Formula, System, Functional, Remark, Mean length of the bonds involved in the stretch [Å]
"SiO2 (amorphous, surface OH: 4.1 nm⁻²)", "band of the antisymmetric C-H stretch of CH3 bonded to N (mixed with the symmetric C-H stretch of CH3 bonded to C; antisymmetric C-H stretch of CH2 bonded to C and N; the lower in wavenumber of 2 such; one mode per cell) at the reacting site after the step (O)2Hf(NEtMe)2* + H2O → (O)2Hf(NEtMe)(OH)* + HNEtMe (earlier: Hf(NEtMe)4 binds at O-H and loses NEtMe as HNEtMe, then the grafted group loses NEtMe as HNEtMe to another O-H), 1.5 nm² per periodic cell", PBEsol, "one small patch, and a learned potential made the glass; the product may have lower forms", 1.109